Computed values

Within PBEsol, BrI2PbTl (P4/mmm) (at 1.5 GPa) is found to have a change in cell volume of -6.347 %.

Within r2SCAN, TiMo2SnTe8 (C2/m) is found to have a cell volume per atom of 29 Å³/atom.

Within r2SCAN, Ir3La (R-3m) (at 8 GPa) is found to have an electronic density of states near the Fermi level (within about 0.4 eV) of 0.812 states/eV per atom.

Within LDA, a free-standing 2D crystal of carbon (C) (uniaxial ε = -3% along the shortest lattice translation) is found to have a lowest zone-centre optic mode frequency (negative when imaginary) of 889.2 1/cm.

Co5CuS8 (F-43m) (+1% (111) biaxial strain) was studied in PBE, where its electronic density of states near the Fermi level (within about 0.4 eV) equals 0.576 states/eV per atom.

GeN8Si4Zr (Pm) (-1.2% (001) biaxial strain) was studied in PBE (remark: doubtful), where its hole conductivity effective mass (directional harmonic mean) equals 1.406 m_0.

F4GaH4N (I4/mcm) was studied in PBEsol+D3(BJ), where its computed bandgap energy equals 5.1 eV.

Within SevenNet-l3i5 (machine-learned potential), aluminum orthoniobate (AlNbO4) (I-4m2) is found to have a cell volume per atom of 12 Å³/atom.

Within PBEsol, Sc2PbSnO6 (R3) is found to have a cell volume per atom of 13 Å³/atom.

Within EAM (force field), AuCo3 (Pm-3m) (remark: without LO-TO splitting) is found to have a top zone-centre optical mode of 249 1/cm.

Within PBE, CCrHfN (Cm) is found to have a highest spin moment of any atom of 2.179 μB.

Within PBEsol, SrTi2B2O7 (R32) (-1.5% uniaxial strain along [11-20]) is found to have a mean transverse normal strain of 0.590 %.

A free-standing 2D crystal of ClGe4H4N was studied in HSE06@PBE, where its computed bandgap energy equals 2.1 eV.

Within PBEsol, thortveitite-type indium digermanate (+3% biaxial strain in (001), no Poisson relaxation) is found to have a mean distance to the closest neighbouring atom of 1.848 Å, a shortest bond length from Ge to its first coordination sphere of 1.747 Å and a maximum distance from Ge to its first-shell neighbors of 1.788 Å.

C2SiTi (R3m) (+1.6% strain along [11-20], no Poisson relaxation) was studied in MACE-MPA-0 (machine-learned potential), where its strain energy Es equals 2.635 meV per atom and its applied uniaxial stress (σ > 0 for tension) equals 4.437 GPa.

Within PET-OMat-S+D3(BJ) (machine-learned potential), Mg4Te3Se (P-43m) (remark: without LO-TO splitting) is found to have a top zone-centre optical mode of 294 1/cm.